GGA-PBEsol gives dolomite-type SrB2SnO6 a Hill-averaged shear modulus GH of 49.98 GPa, a Hill-averaged Young's modulus of 130.8 GPa, a c11 of 243.1 GPa, a c12 of 85.89 GPa and a c13 of 78.69 GPa. GGA-PBEsol predicts that ScAlN2 (P3m1, no. 156) (+1.6% biaxial strain in the (0001) plane) has a Hill-averaged shear modulus GH of 52.24 GPa, a Hill-averaged Young's modulus of 139.3 GPa, a c11 of 264.1 GPa, a c12 of 128.8 GPa and a c13 of 133.1 GPa.